r2SCAN-D4//ωB97X-D3(BJ) gives the bimolecular oxidative-addition reaction between RhCl(PF3)(g) and CH3OH(g) producing RhH(CH3O)Cl(PF3)(g) (remark: the same calculation in ωB97M-V missed its lab check on activation energies) an activation enthalpy at 298 K (from separated reactants, triplet path) of 63.6 kJ/mol.
DFT-r2SCAN predicts that Ni3Si (space group Pm-3m, cubic) (L12 structure, in tension along [111], other stresses relaxed) has a stiffness of the softest long-wavelength acoustic wave (at 5% tensile strain) of 60.8 GPa and a stiffness of the softest long-wavelength acoustic wave (at 7.5% tensile strain) of 46.6 GPa.
DFT-HSE06 predicts that a C dopant on a N site paired with an O dopant on a N site in w-AlN (charge +1, spin 1/2, about C1 symmetry, nucleus: Al with 3 N at 1.87 to 1.91 Å and 1 C at 1.95 Å, 1.95 Å from the atom with the most spin) (remark: the isotropic part lacks core polarization) has an isotropic ²⁷Al hyperfine coupling a of -0.29 MHz and an axial ²⁷Al hyperfine coupling b (A∥ = a + 2b) of 7.33 MHz.
r2SCAN+rVV10 gives NaCl-type Al0.67Sc0.33N with zinc substituting for 8.33% of the cations and oxygen for 8.33% of the anions (stress-free, one quasi-random Al28Sc16Zn4N44O4 cell) a mean Bader charge of Al of 2.52 e, a mean Bader charge of Sc of 1.90 e, a mean Bader charge of Zn of 1.16 e, a mean Bader charge of N of -2.26 e and a mean Bader charge of O of -1.62 e.
DFT-HSE06 predicts that an As vacancy near the interface of pseudomorphic In0.5Al0.5As on In0.5Ga0.5As(001) (8.1 Å into the In0.5Al0.5As from interface 2, at a site bonded to 2 Al + 2 In) (remark: one site in one model; the defect moves or rebonds away from this site) has a net spin moment (charge state -3) of 0.00 μB and a shortest distance across the vacancy, Al-In (charge state -3) of 2.67 Å.
r2SCAN+rVV10 predicts that zinc blende AlN with Zn on 4.17% of the cation sites and Ge on 4.17% of the cation sites (stress-free, one quasi-random Al44Zn2Ge2N48 cell) has a mean Bader charge of Al of 2.49 e, a mean Bader charge of Ge of 2.04 e, a mean Bader charge of Zn of 1.07 e and a mean Bader charge of N of -2.42 e.
ωB97M-V/C-PCM//B3LYP-D4 gives In–As bond scission in In(OH)2(H2O)-AsH2, a molecular model of InAs, via acidic hydrolysis with H3O⁺ in water (1 further explicit water, etchant at 1 mol/L, hydrolysis) (remark: this method missed its lab check; the metal has fewer neighbors than in many solids, so may react far more easily than its film; the metal may hold too few waters; with so few waters the barrier may be far off; ωB97M-V's barriers on metals are below measured ones) a Gibbs energy barrier at 25 °C (largest rise from the reactants or any minimum reached first) of 142.1 kJ/mol and a log10 of the Eyring rate per bond in s⁻¹ (25 °C, 1 mol/L of etchant) of -12.1.
r2SCAN+rVV10 gives the ligand transfer O* + SiF4 → O-SiF3* + F*, which hands F to a top Mg atom (originally bonded to 5 O) on clean MgO(100) (1.41 nm² cell) (remark: not checked against measurements; a higher saddle may lie on the way; a lower path may exist; the saddle covers only a later part of the step; the saddle may be that of another motion) an activation barrier (from the adsorbed state) of 2.07 eV, a transition-state energy (relative to the separated reactants) of 0.13 eV and an overall barrier (largest rise from any state to a later one) of 2.07 eV.
PBEsol on HSE06 geometries gives a C dopant on an O site paired with a Ti dopant on a Hf site in m-HfO2 (charge +1, spin 1/2, on the O site with 3 Hf at a mean 2.08 Å, about C1 symmetry, nucleus: Hf with 6 O at 2.03 to 2.24 Å and 1 C at 2.68 Å, 2.68 Å from the atom with the most spin) (remark: hardly checked against measurements for such a metal; this charge is never the stable one; the isotropic part lacks core polarization) an isotropic ¹⁷⁷Hf hyperfine coupling a of 9.90 MHz and an axial ¹⁷⁷Hf hyperfine coupling b (A∥ = a + 2b) of 1.51 MHz.
HSE06 on r2SCAN geometries gives an O atom (bonded to 2 In and 1 Ga; 3.49 Å from the defect) at an O vacancy holding one H (charge -1; as H on metal; the missing O was bonded to 2 In and 1 Ga; nearest metals Ga at 1.9 Å, In at 2.2 Å, In at 2.3 Å, In at 3.0 Å and In at 3.6 Å) in amorphous In-Ga oxide (In:Ga = 2:1) (remark: such values missed their lab check; a learned potential made the glass; it may ionize in a larger cell; metals trap two of the electrons, and in HSE06 such forms are almost never as stable as charge +1; includes a lasting rearrangement of the glass) a quadrupole coupling C_Q of ¹⁷O of 4.93 MHz.
HISS gives Ag on Ga's site in zinc-blende GaP (space group F-43m) (net spin 3 μB at charge +1 and 2 μB at charge 0) (remark: the spin is unsure; such barriers missed their lab check, and real ones can be far lower) a classical capture barrier from the configuration-coordinate curves (hole capture at charge 0) of 0.00 eV and a Marcus capture barrier (hole capture at charge 0) of 0.00 eV.
PBE0-D4//rev-vdW-DF2 gives solid Fe(C12H13)(C5H5) (C12H13 has SMILES C1=CC(CCc2ccc[cH-]2)=CC1) (molecular crystal, space group P21/c, 4 formula units per primitive cell, an ordered model of a disordered crystal) (remark: the same calculation in rev-vdW-DF2 missed its lab check on differences between like compounds) a static sublimation energy (no vibrations) of 110.9 kJ/mol, a sublimation enthalpy at 298 K (estimated as the static energy minus 2RT) of 106.0 kJ/mol and a D4 dispersion part of the static sublimation energy of 122.4 kJ/mol.